Simulation summary

Q: What does DFT (r2SCAN) give for In3Ga3As2P4 (No. 122)?
A: The volume is 24 Å³/atom.

Q: What does DFT (r2SCAN) give for Lu3Al5O12 (Ia-3d)?
A: The volume is 11 Å³/atom.